Calculated properties

Task: estimate the HSE06 result for SrTiTeO₆ [P3̄1c].
Answer: computed band gap 4.38 eV